Computed values

Compound; Symmetry; System; Method; Lowest optical phonon at the zone centre (negative if imaginary) [cm⁻¹]
CaRh2AlSi; I4mm; at 5 GPa; GGA-PBEsol; 170.9